{"compound": "SiBr2(CH3)2 on W(110)", "method": "rev-vdW-DF2", "shortest bond from adsorbate Br to surface W [Å]": 2.82, "longest C-Si bond length within the adsorbate [Å]": 1.86, "Si-Br bond length within the adsorbate [Å]": 2.29}